[transition-state theory on optB88-vdW//r2SCAN+rVV10] a-Ta2O5 with an OH site density of 4.7 sites/nm², reaction [C2H3O2]* + MoCl5 → Cl* + [C2H3O2]MoCl4* at a full inhibitor layer of acetic acid (bound by AcOH + OH* → C2H3O2* + H2O; 3.9 per nm²), less one molecule per cell,, 1.27 nm² cell, gas at 10 Pa (remark: not checked against measurements; a higher saddle may lie on the way; an unconfirmed saddle; in the adsorbed product the ligand only bridges to the surface; one patch of a glass that a learned potential made; other bonds change too; the product can fall back, so it assumes a further step that takes 1 s; the slab has a lower form; with estimated vibrations): log10 of net reaction events per site per second at 250 °C, disregarding competing reactions = -2.4, log10 of net reaction events per site per second at 400 °C, disregarding competing reactions = -2.3
[transition-state theory on optB88-vdW//r2SCAN+rVV10] bare TiN(100), reaction RuO4 → RuO3* + O* at a full inhibitor layer of benzaldehyde (bound by benzaldehyde → benzaldehyde*; 2.2 per nm²), less one molecule per cell,, 1.78 nm² cell, gas at 10 Pa (remark: not checked against measurements; from a constrained structure, not a true saddle; its electronic state is in doubt; other bonds change too; with estimated vibrations): log10 of net reaction events per site per second at 150 °C, disregarding competing reactions = 4.3, log10 of net reaction events per site per second at 250 °C, disregarding competing reactions = 4.3, log10 of net reaction events per site per second at 350 °C, disregarding competing reactions = 4.2
[transition-state theory on r2SCAN+rVV10] bare ruthenium(0001), reaction Ru(tmm)(CO)3 → Ru(tmm)(CO)2* + CO* (Ru(tmm)(CO)3 = tricarbonyl(trimethylenemethane)ruthenium) at a full inhibitor layer of (3-aminopropyl)triethoxysilane (bound by APTES → SiC9H22NO3* + ½ H2; 1.3 per nm²), less one molecule per cell,, 1.57 nm² cell, gas at 10 Pa (remark: not checked against measurements; from a constrained structure, not a true saddle; with estimated vibrations): log10 of net reaction events per site per second at 150 °C, disregarding competing reactions = 4.2, log10 of net reaction events per site per second at 250 °C, disregarding competing reactions = 4.2, log10 of net reaction events per site per second at 350 °C, disregarding competing reactions = 4.1
[transition-state theory on rev-vdW-DF2//r2SCAN+rVV10] a-SiO2 with an OH site density of 4.1 sites/nm², reaction O-H* + Ta(NtBu)(NMe2)3 → O-Ta(NtBu)(NMe2)2* + HNMe2 (Ta(NtBu)(NMe2)3 = (tert-butylimido)tris(dimethylamido)tantalum) at a full inhibitor layer of (dimethylamino)trimethylsilane (bound by SiMe3(NMe2) + H* → SiC3H9* + C2H7N; 2.8 per nm²), 1.45 nm² cell, gas at 10 Pa (remark: not checked against measurements; from a constrained structure, not a true saddle; one patch of a glass that a learned potential made; the slab has a lower form; with estimated vibrations): log10 of net reaction events per site per second at 150 °C, disregarding competing reactions = -24.7, log10 of net reaction events per site per second at 250 °C, disregarding competing reactions = -20.8, log10 of net reaction events per site per second at 350 °C, disregarding competing reactions = -18.1
[transition-state theory on optB88-vdW//r2SCAN+rVV10] bare Cu(111), reaction Ru(tmm)(CO)3 → Ru(tmm)(CO)2* + CO* (Ru(tmm)(CO)3 = tricarbonyl(trimethylenemethane)ruthenium) at a full inhibitor layer of isopropanol (bound by iPrOH → C3H7O* + ½ H2; 3.4 per nm²), 1.48 nm² cell, gas at 10 Pa (remark: not checked against measurements; from a constrained structure, not a true saddle; the inhibitors move aside, over an unknown barrier; the product can fall back, so it assumes a further step that takes 1 s; the top may be a constrained point on the way into the layer; with estimated vibrations): log10 of net reaction events per site per second at 150 °C, disregarding competing reactions = -22.0, log10 of net reaction events per site per second at 250 °C, disregarding competing reactions = -20.3, log10 of net reaction events per site per second at 350 °C, disregarding competing reactions = -19.1
[transition-state theory on rev-vdW-DF2//r2SCAN+rVV10] bare W(110), reaction Si(OH)(OtBu)3 → Si(OH)(OtBu)2* + OtBu* (Si(OH)(OtBu)3 = tris(tert-butoxy)(hydroxy)silane) at a full inhibitor layer of aniline (bound by aniline → C6H6N* + ½ H2; 2.7 per nm²), 1.48 nm² cell, gas at 10 Pa (remark: not checked against measurements; from a constrained structure, not a true saddle; the final products' energy is unknown; with estimated vibrations): log10 of net reaction events per site per second at 150 °C, disregarding competing reactions = -65.1, log10 of net reaction events per site per second at 250 °C, disregarding competing reactions = -53.5, log10 of net reaction events per site per second at 350 °C, disregarding competing reactions = -45.6
[transition-state theory on r2SCAN+rVV10] a-HfO2 with an OH site density of 6.7 sites/nm², reaction [C6H6N]* + Hf(NO3)4 → NO3* + [C6H6N]Hf(NO3)3 at a full inhibitor layer of aniline (bound by aniline + OH* → C6H6N* + H2O; 4.2 per nm²), 1.19 nm² cell, gas at 10 Pa (remark: not checked against measurements; from a constrained structure, not a true saddle; one patch of a glass that a learned potential made; the true top may be higher; with estimated vibrations): log10 of net reaction events per site per second at 150 °C, disregarding competing reactions = -15.9, log10 of net reaction events per site per second at 250 °C, disregarding competing reactions = -13.6, log10 of net reaction events per site per second at 350 °C, disregarding competing reactions = -12.0
[transition-state theory on HSE06-D3(BJ)//r2SCAN+rVV10] amorphous Si3N4 slab terminated by F (4.3 per nm²) and NH (4.3 per nm²), reaction N-H* + Hf(NEtMe)4 → N-Hf(NEtMe)3* + HNEtMe (Hf(NEtMe)4 = tetrakis(ethylmethylamido)hafnium), 1.16 nm² cell, gas at 10 Pa (remark: r2SCAN+rVV10 missed its lab check on sticking probabilities; crowded by its periodic images; its edge-sharing tetrahedra may be unusually reactive; one patch of a glass that a learned potential made; the slab has a lower form; with estimated vibrations): log10 of net reaction events per site per second at 150 °C, disregarding competing reactions = 4.0, log10 of net reaction events per site per second at 250 °C, disregarding competing reactions = 2.8, log10 of net reaction events per site per second at 350 °C, disregarding competing reactions = 1.8, log10 of net reaction events per site per second at 450 °C, disregarding competing reactions = 1.0
[transition-state theory on r2SCAN+rVV10] a-Al2O3 with an OH site density of 7.2 sites/nm², reaction O-H* + SiHCl3 → O-SiHCl2* + HCl, 1.11 nm² cell, gas at 10 Pa (remark: this method missed its lab check on sticking probabilities; a lower path may exist; an adduct forms first, over the path's highest saddle; includes a surface proton's move; one patch of a glass that a learned potential made; other bonds change too; the slab has a lower form): log10 of net reaction events per site per second at 150 °C, disregarding competing reactions = 3.7, log10 of net reaction events per site per second at 250 °C, disregarding competing reactions = 3.0, log10 of net reaction events per site per second at 350 °C, disregarding competing reactions = 2.5, log10 of net reaction events per site per second at 450 °C, disregarding competing reactions = 2.2
[transition-state theory on r2SCAN+rVV10] bare Mo(110), reaction [C3H4F3S]* + MoO2Cl2 → Cl* + [C3H4F3S]MoO2Cl* at a full inhibitor layer of CF3C2H4SH (bound by CF3C2H4SH → C3H4SF3* + ½ H2; 5.9 per nm²), less one molecule per cell,, 1.54 nm² cell, gas at 10 Pa (remark: not checked against measurements; from a constrained structure, not a true saddle; the reference layer relaxed to a lower form; the separated products may be too high; the top may be a constrained point on the way into the layer; with estimated vibrations): log10 of net reaction events per site per second at 250 °C, disregarding competing reactions = -6.5, log10 of net reaction events per site per second at 400 °C, disregarding competing reactions = -5.1, log10 of net reaction events per site per second at 550 °C, disregarding competing reactions = -4.2
[transition-state theory on rev-vdW-DF2//r2SCAN+rVV10] bare rhodium(111), reaction RuO4 → RuO3* + O*, 0.99 nm² cell, gas at 10 Pa (remark: this method missed its lab check on sticking probabilities; a bond of the adsorbed molecule is much longer than in the gas; a higher saddle may lie on the way; a lower path may exist; its electronic state is in doubt; r2SCAN+rVV10's magnetism here may be an artefact): log10 of net reaction events per site per second at 150 °C, disregarding competing reactions = 4.3, log10 of net reaction events per site per second at 250 °C, disregarding competing reactions = 4.3, log10 of net reaction events per site per second at 350 °C, disregarding competing reactions = 4.2, log10 of net reaction events per site per second at 450 °C, disregarding competing reactions = 4.2
[transition-state theory on optB88-vdW//r2SCAN+rVV10] disordered RuO2/Ru(0001) with 3.8 OH nm⁻², a stand-in for ruthenium's native oxide, reaction Ru(chd)(CO)3 → RuC9H8O3* (in which its C bonds to the surface's O; Ru(chd)(CO)3 = tricarbonyl(1,3-cyclohexadiene)ruthenium), 1.57 nm² cell, gas at 10 Pa (remark: r2SCAN+rVV10 missed its lab check on sticking probabilities; a lower, reacted state exists; its electronic state is in doubt; one patch of a glass that a learned potential made; the product can fall back, so it assumes a further step that takes 1 s): log10 of net reaction events per site per second at 150 °C, disregarding competing reactions = 0.3, log10 of net reaction events per site per second at 250 °C, disregarding competing reactions = -2.8, log10 of net reaction events per site per second at 350 °C, disregarding competing reactions = -4.9, log10 of net reaction events per site per second at 450 °C, disregarding competing reactions = -6.4
[transition-state theory on rev-vdW-DF2//r2SCAN+rVV10] model of the native oxide film on cobalt, wurtzite CoO(0001) with bridging OH at a surface density of 5.7 nm⁻², reaction Ru(PhEt)(Et-chd) → C16H21Ru* + H* (by C-H scission, and then H2O leaves to the gas, taking the surface's OH with it; Ru(PhEt)(Et-chd) = (1-ethyl-1,4-cyclohexadiene)(ethylbenzene)ruthenium), 1.40 nm² cell, gas at 10 Pa (remark: this method missed its lab check on sticking probabilities; a lower path may exist; an upper limit; crowded by its periodic images; this method nearly closes the oxide's gap; with estimated vibrations): log10 of net reaction events per site per second at 150 °C, disregarding competing reactions = -6.5, log10 of net reaction events per site per second at 250 °C, disregarding competing reactions = -5.4, log10 of net reaction events per site per second at 350 °C, disregarding competing reactions = -4.7, log10 of net reaction events per site per second at 450 °C, disregarding competing reactions = -4.1